DFT results

- AlN(10-10), with one NH2 on each top Al and one H on each top N, band of the symmetric N-H stretch of weakly hydrogen-bonded NH2 bonded to Al (6 modes per cell) at the reacting site before the step N-H* + HfCl4 → N-HfCl3* + HCl, 0.9 nm² cell: HSE06-D3(BJ) intensity-weighted centroid of the harmonic frequencies 3491 cm-1